DFT results

[r²SCAN] cristobalite-type boron arsenate: mass per unit volume = 3.63 g/cc, signed distance to the hull of all other phases (positive above) = -50 meV atom⁻¹, cohesive energy E_c = 5.18 eV per atom [experiment: density = 3.64 g/cm³]